DFT results

## non-crystalline Ga-Zn oxide of metal composition Ga:Zn = 1:1, Zn atom (neighbours O at 1.90, 2.03, 2.04 and 2.05 Å; nearest metal Zn at 2.79 Å; 3.89 Å from the defect) at interstitial H (charge +1; as a hydroxyl; nearest metals Ga at 2.4 Å, Zn at 2.6 Å, Ga at 3.2 Å, Zn at 3.4 Å and Zn at 3.6 Å)
HSE06 on r2SCAN geometries results
remark: such values missed their lab check; a learned potential made the glass; includes a lasting rearrangement of the glass; the sign means little, as η is near 1
quadrupole coupling C_Q of ⁶⁷Zn: -26.0 MHz
field-gradient asymmetry η: 0.88

## amorphous In-Ga-Zn oxide (In:Ga:Zn = 2:1:3), Zn atom (bonded to 5 O at 1.94 to 2.22 Å), defect-free, quenched sample 5
LAK on r2SCAN geometries results
remark: such values missed their lab check; a learned potential made the glass
quadrupole coupling C_Q of ⁶⁷Zn: -23.7 MHz

## amorphous In-Zn oxide (In:Zn = 1:5), Zn atom (bonded to 4 O; 2.50 Å from the defect) at an O vacancy holding two H (charge +2; as one H on metal and a hydroxyl; the missing O was bonded to 2 In and 2 Zn; nearest metals Zn at 1.8 Å, In at 2.4 Å, In at 2.4 Å, Zn at 2.8 Å and Zn at 3.6 Å)
HSE06 on r2SCAN geometries results
remark: such values missed their lab check; a learned potential made the glass; the sign means little, as η is near 1
quadrupole coupling C_Q of ⁶⁷Zn: -21.0 MHz

## amorphous In-Ga-Zn-O (In:Ga:Zn = 1:3:6), Zn atom (bonded to 4 O at 1.93 to 2.03 Å) (the lower in coupling of 2 such), defect-free, melt-quenched sample 8
r2SCAN with semicore states results
remark: such values missed their lab check; a learned potential made the glass
quadrupole coupling C_Q of ⁶⁷Zn: -19.5 MHz

## non-crystalline Ga-Zn oxide of metal composition Ga:Zn = 1:5, Zn atom (bonded to 4 O; 2.87 Å from the defect) at an O vacancy holding two H (charge 0; as two H on metals; the missing O was bonded to 4 Zn; nearest metals Zn at 1.6 Å, Zn at 2.1 Å, Zn at 2.1 Å, Zn at 2.7 Å and Zn at 3.5 Å)
LAK on r2SCAN geometries results
remark: such values missed their lab check; a learned potential made the glass; includes a lasting rearrangement of the glass
quadrupole coupling C_Q of ⁶⁷Zn: 17.5 MHz

## amorphous In-Zn oxide (In:Zn = 1:3), Zn atom (bonded to 4 O at 1.94 to 2.03 Å), defect-free, quenched sample 7
r2SCAN with semicore states results
remark: such values missed their lab check; a learned potential made the glass
quadrupole coupling C_Q of ⁶⁷Zn: -11.5 MHz

## non-crystalline Ga-Zn oxide of metal composition Ga:Zn = 1:2, Zn atom (bonded to 3 O and 1 H; to 4 O without the defect; 1.99 Å from the defect) at an O vacancy holding two H (charge 0; as two H on metals; the missing O was bonded to 1 Ga and 3 Zn; nearest metals Ga at 1.7 Å, Zn at 2.2 Å, Zn at 2.4 Å, Zn at 2.5 Å and Zn at 3.3 Å)
LAK on r2SCAN geometries results
remark: such values missed their lab check; a learned potential made the glass; includes a lasting rearrangement of the glass
quadrupole coupling C_Q of ⁶⁷Zn: 43.8 MHz

## amorphous In-Zn oxide (In:Zn = 1:2), Zn atom (bonded to 4 O; 3.38 Å from the defect) at an O vacancy holding one H (charge +1; as H on metal; the missing O was bonded to 4 Zn; nearest metals Zn at 1.8 Å, Zn at 1.8 Å, Zn at 2.0 Å, Zn at 2.4 Å and Zn at 3.1 Å)
HSE06 on r2SCAN geometries results
remark: such values missed their lab check; a learned potential made the glass
quadrupole coupling C_Q of ⁶⁷Zn: -6.1 MHz